Computed values

compound, symmetry, case, method, remark, result
neutral Zr atom interacting with a neutral Re atom in vacuum, -, "lowest electronic state found, head-on collision, by centre-of-mass energy", scalar-relativistic r2SCAN, not checked against measurements, internuclear separation at closest approach for E = 300 eV 0.938 angstrom; internuclear separation at closest approach for E = 1000 eV 0.706 angstrom; internuclear separation at closest approach for E = 3000 eV 0.520 angstrom
orthorhombic Pca2₁ ZrO2, -, stress-free, DFT-LDA, -, "mean static dielectric constant at fixed strain 24.5; κ along the long axis a (static, fixed strain) 21.3; static relative permittivity ε_r along the b axis at constant strain 26.8; low-frequency dielectric constant along [001], the polar axis, at constant strain 25.5"
4H-SiC, -, "O atom occupying a C lattice site, 4H polytype, hexagonal (h) C site, charge +2, no free-carrier scattering, averaged over directions", HSE06 (partly with r2SCAN force constants) + T-matrix and Boltzmann transport, the same calculation in r2SCAN missed its lab check on dopants that give free carriers; the defect's scattering is probably a little low, critical defect concentration for a 10% drop in κ_L at 300 K 6.5e+18 cm^-3; critical defect concentration for a 50% drop in κ_L at 300 K 1.4e+20 cm^-3
gaseous Al(EtCp)Me⁺, -, "singlet, cation of: (ethylcyclopentadienyl)(methyl)aluminium", ωB97X-D3(BJ), -, q_Hirshfeld(Al) 0.63 e; q_Hirshfeld(EtCp) 0.39 e; sum of Hirshfeld atomic charges over the CH3 ligand -0.03 e
V_O near the a-HfO2/1L-WSe2 interface, -, "1.5 Å into the amorphous HfO2 from interface 2, at a site bonded to 3 Hf", HSE06+D3(BJ), one site in one model, "net spin magnetic moment in charge state +1 1 μ_B; smallest Hf-Hf interatomic distance across the vacant site (charge state +1) 3.32 angstrom; largest atomic Hirshfeld spin population, on Hf, charge state +1 0.31 μ_B"
wurtzite AlN, P6_3mc, "W atom occupying an Al lattice site, charge +1, 2 unpaired electrons", PBEsol (partly with r2SCAN force constants) + T-matrix, not checked against measurements; the defect's scattering is probably a little low; a weak resonance can come from the cell's size; leaves out scattering by the defect's spin or reorientation, resonant frequency of phonon–defect scattering 2.5 THz
rutile MgF2, P42/mnm, N on F's site, r2SCAN meta-GGA, the spin is unsure, N local moment for q = +3 (PAW sphere) 0.63 μ_B; N local moment for q = +1 (PAW sphere) 0.63 μ_B; N local moment for q = 0 (PAW sphere) 1.20 μ_B; N local moment for q = -1 (PAW sphere) 0.56 μ_B
clean Pt(111) surface, -, "reaction HfCp2Cl2 → Hf(C5H5)2Cl* + Cl* (HfCp2Cl2 = dichlorobis(cyclopentadienyl)hafnium), 1.07 nm² cell", r2SCAN+rVV10, "this method missed its lab check on barriers; a lower, reacted state exists; its electronic state is in doubt; the saddle covers only part of the step; the saddle may be that of another motion", activation barrier relative to the adsorbed state 0.25 eV
low-density amorphous InGaZnO4 (5.53 g/cm³), -, "Zn atom (bonded to 4 O at 1.85 to 2.06 Å), defect-free, quenched sample 7", r2SCAN with semicore states, such values missed their lab check; a learned potential made the glass, ⁶⁷Zn NMR quadrupolar coupling parameter C_Q -26.3 MHz
gas-phase abstraction reaction of SiH2Cl2 with CH3 to give SiHCl2 and CH4, -, -, transition-state theory with Eckart tunneling on ωB97M-V//ωB97X-D3(BJ), -, base-10 logarithm of the high-pressure-limit probability of reaction per collision at 100 °C -6.8; base-10 logarithm of the high-pressure-limit probability of reaction per collision at 200 °C -6.1; base-10 logarithm of the high-pressure-limit probability of reaction per collision at 300 °C -5.6; base-10 logarithm of the high-pressure-limit probability of reaction per collision at 400 °C -5.2
"amorphous multicomponent oxide with In, Ga and Zn cations in a mole ratio of 2:1:1", -, "In atom (bonded to 6 O at 2.11 to 2.30 Å), defect-free, quenched sample 4", r2SCAN with semicore states, "such values missed their lab check, which had only other elements; a learned potential made the glass", ¹¹⁵In C_Q 192 MHz
gas-phase negative ion formation via e⁻ + Al(CF3)Cl → Al(CF3)⁻ + Cl, -, -, r2SCAN-D4//ωB97X-D3(BJ), not checked against measurements, 0 K thermochemical threshold energy 2.89 eV
gaseous TeBr3, -, name: tellurium tribromide, ωB97M-V without VV10//ωB97X-D3(BJ), not checked against measurements, mean static electronic polarisability 18.0 Å^3
gas-phase EI fragmentation MoOCl(NH2) + e⁻ → [MoO(NH2)]⁺ + Cl + 2e⁻, -, -, PBE0-D3(BJ)//ωB97X-D3(BJ), not checked against measurements; a ground state's spin is unsure, 0 K thermochemical threshold energy 12.04 eV
gaseous InFI2, -, name: fluorodiiodoindium, ωB97M-V without VV10//ωB97X-D3(BJ), not checked against measurements, mean static electronic polarisability 15.7 Å^3
double-layer SnSe2 with a 180° interlayer rotation and atomic planes stacked AbC CbA from bottom to top, -, "under a vertical pressure of 2 GPa, sites lettered from the bottom, anions in capitals", DFT-LDA, not checked against measurements, relative energy (enthalpy) vs. AbC AcB stacking 260.99 meV per unit cell; perpendicular distance between facing atomic planes of neighbouring layers 3.437 angstrom